First-principles data

TaNbCN (Pm)
functional: GGA-PBEsol
shortest distance from Nb to its first shell of neighbours: 2.220 Å
longest distance from Nb to its first shell of neighbours: 2.253 Å

cubic CsPbBr3, [110]–[001] shear strain: +1.5%
functional: GGA-PBEsol
mean distance to the nearest neighbour: 3.180 Å
shortest distance from Cs to its first shell of neighbours: 4.137 Å
longest distance from Cs to its first shell of neighbours: 4.181 Å

monoclinic Pd2Au3Ag (#12)
functional: WC
computed band gap: 0.0 eV

orthorhombic MgCdZn2S4 (#38)
functional: r²SCAN
lattice constant a: 3.925 Å
lattice constant b: 7.848 Å
lattice constant c: 11.26 Å
density: 3.788 g/cm³
mean distance to the nearest neighbour: 2.382 Å
shortest distance from Cd to its first shell of neighbours: 2.515 Å